Computed values

r²SCAN gives trigonal SrMgZn2Al2 (space group #164) a ρ_0 × λ (∥ c) of 19.22 10⁻¹⁶ Ω m².